DFT results

According to r2SCAN, DyAuSn in P63mc has a plasma frequency ωp of 1.65 eV, an rms Fermi velocity ⟨v_F²⟩^(1/2) of 4.46 ×10⁵ m/s, a figure of merit ρ0λ of 107 ×10⁻¹⁶ Ω m², a minimum plasma energy ħω_p of 1.08 eV, a largest intraband plasma frequency of 1.87 eV and a ρλ product along the best axis of 89.3 ×10⁻¹⁶ Ω m². At the r2SCAN level, Ga2Rh2Mg in P4/mbm shows a R at λ = 450 nm of 46 %, a R at λ = 550 nm of 49 %, a R at λ = 633 nm of 52 % and a R at λ = 650 nm of 53 %.